Compound  Case  Functional  Remark  Segregation energy from an interstitial site in bulk RuAl (negative if bound) [eV]
interstitial F at the coincidence interface of RuAl(110) with N-terminated TiN(111)  most stable interstitial site that displaces no host atom, one solute atom per 1.64 nm², matched at 13:21 surface cells, rotated by 11.3°, TiN strained by 1.7% and -1.2%  r2SCAN  not checked against measurements; an idealized interface, with no sites tried inside the TiN; a lower, rearranged form isn't counted  -1.70